First-principles data

| Formula | System | Theory | Remark | Energy change on moving the solute from its most stable site in bulk Ir to this site (negative if bound) [eV] |
|---|---|---|---|---|
| interstitial O at an asymmetric Σ75 (3 -4 0)/(2 -11 10) GB in fcc Ir, 52.2° | stability rank 94 (of 132 sites, from the most stable down) by ML interatomic potential, 0.9 solute atoms per nm² of area | r²SCAN | not checked against measurements; the solute changed the boundary's structure | -0.85 |